Computed values

HfCu2Zn10 (Fmmm) | r²SCAN | wavelength at the reflectance minimum 490 nm | reflectance at the dip 53 %
orthorhombic Pd5Sn3 (#65) | r²SCAN | density of states at the Fermi level 0.36 per eV per atom
cubic Zn3Ga (#221) | r²SCAN | unscreened free-carrier plasma energy ħω_p 11.75 eV | lowest plasmon energy ħω_pl 12.96 eV | −ε1/ε2 at 633 nm 1.8 | fraction of incident sunlight absorbed by an opaque specimen 10 % | luminous transmittance T_lum for a 10 nm thin film 13 % | avg. Im ε_inter for λ from 800 to 2500 nm 32
orthorhombic RhPt3In2 (#26) | r²SCAN | optical absorption per unit volume of a small spherical particle in water between 400 and 700 nm 17 μm²/μm³ | optical absorption per unit volume of a small spherical particle in water between 700 and 1350 nm 3.7 μm²/μm³